Computed values

## MnZnO2 [P3m1], spins ferromagnetic
DFT (PBEsol) results
volume: 12 Å³ per atom

## K2SnAs2 [Ibam]
DFT (r2SCAN) results
volume: 34 Å³ per atom